{"compound": "Ti4AlSb", "system": "(110) film, about 10 Å thick (on the ordered crystal's own axes), with Ta for the outermost Ti", "method": "HISS", "vacuum work function [eV]": 3.57}
{"compound": "RuPdAs(110) surface", "space_group": "F-43m, No. 216", "system": "film thickness 6.1 Å", "method": "r2SCAN+SOC", "vacuum work function [eV]": 4.84}
{"compound": "SrPtGa(11-20) surface", "space_group": "P-6m2, No. 187", "system": "film thickness 6.5 Å", "method": "DFT-PBEsol", "vacuum work function [eV]": 3.33}
{"compound": "NiSnSb", "space_group": "Pmn21", "system": "(010) surface, 10.9 Å film", "method": "r2SCAN+rVV10", "vacuum work function [eV]": 4.53}